compound, space group, case, theory, result
Al₃InP₂As₂, Pmm2, +1.6% [100] uniaxial strain, GFN1-xTB (tight binding), strain energy E_s 1.220 meV per atom; σ_uniaxial (tensile > 0) 1.086 GPa
ordered Zr₀.₅Ti₀.₅O₂, I4̄m2, +1% [110] uniaxial strain, SevenNet-l3i5 (machine-learned potential), strain energy E_s 0.469 meV per atom; σ_uniaxial (tensile > 0) 1.148 GPa
Hf2GeSiO8, I-4, -, PBEsol, "computed direct gap E_g,dir 4.466 eV"
ordered InSe₀.₇₅S₀.₂₅, P3m1, under +6.75% shear between [112̄0] and [0001], PBE0@PBE, "computed direct gap E_g,dir 1.796 eV"
TaRu₃ intermetallic, Pm3̄m, -, PBE, DOS near E_F (about ±0.2 eV) 1.150 states/eV per atom; mean magnitude of the group velocity on the Fermi surface 4.696 10⁵ m/s
LiFe₆Ga₄ intermetallic, R3̄m, -, PW91, computed electronic band gap 0.00 eV
V₂Ta₂GeSi₇, Imm2, -, PET-OMat-S (machine-learned potential), bulk elastic modulus 166 GPa
tin strontium zirconium oxide SnSrZr₂O₆, P4/mmm, -, SevenNet-l3i5 (machine-learned potential), average volume per atom 14.8 Å3/atom